Simulation summary

We ran DFT-HSE06 on Ag2TiSeTe2 [Cmc21] and found that its volume is 29.7 Å³ per atom.
We ran PET-OMat-S (machine-learned potential) on Rh2Au3 [I4/mmm] and found that its lowest optical phonon at the zone centre (negative if imaginary) is 58.58 cm⁻¹.
When strontium copper chromium arsenide (SrCuCrAs2) [F222] is calculated with SevenNet-l3i5 (machine-learned potential), the highest zone-centre vibration of the computed cell is 241.3 cm⁻¹.
When the Sc-Rh-Zn compound Sc2RhZn3 [R-3m] is calculated with DFT-PBEsol, the density of states within about 0.2 eV of the Fermi level is 0.816 states/eV per atom, the shear modulus (Hill average) is 52.37 GPa, the Young's modulus (Hill average) is 136.9 GPa, the elastic constant C11 is 174.5 GPa, the elastic constant C12 is 89.97 GPa and the elastic constant C13 is 83.96 GPa.
When indium bismuth phosphide (In8Bi3P5) [I-4m2] is calculated with DFT-HSE06 (remark: doubtful: it includes the strain energy of another functional's geometry), the energy of mixing from InP and InBi in the F-43m structure is 93.15 meV/atom.
When LaLu2Cu [P4mm] is calculated with r2SCAN+SOC, the formation energy is -0.04 eV per atom.
We ran LC-ωPBE on Sr2CoZnO2Se2 [P3m1] (remark: not the ground state) and found that its theoretical band gap is 7.35 eV.
We ran MACE-MPA-0 (machine-learned potential) on the Ti-Nb compound Ti2Nb5 [R-3m] (remark: without LO-TO splitting) and found that its highest zone-center phonon frequency is 214 cm⁻¹.